Within optB88-vdW, palladium is found to have a density of states within about 0.2 eV of the Fermi energy of 2.227 states/eV per atom, an average Fermi velocity of 2.683 10⁵ m/s, a Hill shear modulus of 40.12 GPa, a Hill-averaged Young's modulus of 111.6 GPa, an elastic stiffness coefficient c11 of 195.7 GPa and an elastic stiffness coefficient c12 of 158.0 GPa. When it is measured, the shear modulus is 50 GPa (fcc, 293 K), the Young's modulus is 121 GPa (fcc, 293 K, dynamic), the C11 is 227.1 GPa (single crystal, 300 K) and the C12 is 176.04 GPa (single crystal, 300 K).

monoclinic Fe6Co (space group C2/m) ((001) in-plane biaxial strain of +0.8%) was studied in DFT-PBE, where its net magnetization equals 2.3 μ_B/atom.